DFT results

PBEsol (partly with r2SCAN force constants) + T-matrix and Boltzmann transport run on B3 AlP, B substitutional on Al, neutral charge state (remark: the same calculation in r2SCAN missed its lab check) finished: defect concentration for a 10% reduction in lattice thermal conductivity at room temperature = 2.1e+19 per cm³, defect concentration for a 50% reduction in lattice thermal conductivity at room temperature = 3.5e+20 per cm³
transition-state theory on rev-vdW-DF2//r2SCAN+rVV10 run on bare Cu(111) slab, reaction Hf(NEtMe)4 → C12H31HfN4* + H* (by C-H scission; Hf(NEtMe)4 = tetrakis(ethylmethylamido)hafnium) at a full inhibitor layer of pyridine (bound by pyridine → C5H4N* + ½ H2; 4.7 per nm²), less one molecule per cell,, supercell area 1.48 nm², p_gas = 10 Pa (remark: not checked against measurements; with estimated vibrations) finished: activation energy for reaction out of the adsorbed state from the Arrhenius equation at 250 °C = 1.78 eV, lg(k/s⁻¹) for the reaction starting from the adsorbed state, 250 °C = -4.7, log k_b (base 10, backward reaction, s⁻¹) at 250 °C = 8.3, log10 of the reaction probability at 250 °C = -17.7
r2SCAN + defect scattering theory run on Rh (space group Fm-3m), Br substitutional finished: residual resistivity increase per at.% of defects, dilute limit = 4.35 μΩ cm per at.%
rev-vdW-DF2 run on GeBr4 as a crystalline solid, molecular crystal, SG P21/c, 4 f.u./primitive cell (remark: this method missed its lab check on differences between like compounds; this functional's sublimation energies depend on the pseudopotentials) finished: static sublimation energy without vibrational contributions = 64.0 kJ/mol, ΔH_sub(298 K) = 59.0 kJ/mol, negative of the intermolecular contribution to the lattice energy (−U_inter) = 64.1 kJ/mol, energy change on relaxing an isolated molecule from its crystal geometry = -0.1 kJ/mol